Computed values

Calculations on tetragonal MnRh₆Ga (P4/mmm) with r²SCAN yield a states at the Fermi level of 0.77 per eV per atom.
Calculations on tetragonal CaScSb (I4/mmm) with r²SCAN+rVV10 yield a states at the Fermi level of 0.49 per eV per atom.
With r²SCAN, we obtain for monoclinic Ca₄Cu₅Ge₃ (Cm) a states at the Fermi level of 0.25 per eV per atom.
With r²SCAN, we obtain for orthorhombic PaU₂S₆ (Immm) a states at the Fermi level of 0.32 per eV per atom.
With r²SCAN, we obtain for orthorhombic Mg₂PtZn (Pmmn) a states at the Fermi level of 0.35 per eV per atom.
With r²SCAN, we obtain for HoRh2Ge2 (I4/mmm) a states at the Fermi level of 0.47 per eV per atom.
Calculations on monoclinic Li₄Cr₃Sn₅O₁₆ (Cm) with r²SCAN+U yield a states at the Fermi level of 0.022 per eV per atom.
With r²SCAN, we obtain for rhombohedral Au₃Bi (R-3m) a states at the Fermi level of 0.37 per eV per atom.
With r²SCAN, we obtain for orthorhombic LiRu₂O₄ (Pnma) a states at the Fermi level of 0.33 per eV per atom.
Calculations on cubic SrNi₄Bi₁₂ (Im-3) with r²SCAN+rVV10 yield a states at the Fermi level of 0.52 per eV per atom.
With r²SCAN, we obtain for tetragonal Hf₂Zr₆Pd₃Ag (P4/mmm) a states at the Fermi level of 0.58 per eV per atom.
Calculations on NdCoAl4 (Pmma) with r²SCAN yield a states at the Fermi level of 0.25 per eV per atom.
With r²SCAN, we obtain for tetragonal Zr₂TiInO (P4/mmm) a states at the Fermi level of 0.57 per eV per atom.
Calculations on tetragonal Cu₂NiAl (P4/mmm) with r²SCAN yield a states at the Fermi level of 0.50 per eV per atom.
With r²SCAN, we obtain for tetragonal Rh₂InGa (P4/mmm) a states at the Fermi level of 0.30 per eV per atom.
Calculations on tetragonal CaRuIrB₂ (I-4m2) with r²SCAN yield a states at the Fermi level of 0.29 per eV per atom.
With r²SCAN, we obtain for tetragonal VCrCo (P4/nmm) a states at the Fermi level of 0.74 per eV per atom.
With r²SCAN, we obtain for hexagonal BaAgZn (P-6m2) a states at the Fermi level of 0.68 per eV per atom.
With r²SCAN+U, we obtain for rhombohedral Li₂FeRh₃O₈ (R-3m) a states at the Fermi level of 0.46 per eV per atom.
With r²SCAN, we obtain for hexagonal PuPt₅ (P6/mmm) a states at the Fermi level of 0.87 per eV per atom.
Calculations on orthorhombic CaCuGe (Pnma) with r²SCAN yield a states at the Fermi level of 0.28 per eV per atom.
Calculations on tetragonal BaIn₆ (P4/nbm) with r²SCAN yield a states at the Fermi level of 0.27 per eV per atom.
Calculations on monoclinic Ba₂MgAg₆Zn (C2/m) with r²SCAN yield a states at the Fermi level of 0.50 per eV per atom.
With r²SCAN+rVV10, we obtain for Rb2CeThS4 (P2/m) a states at the Fermi level of 0.62 per eV per atom.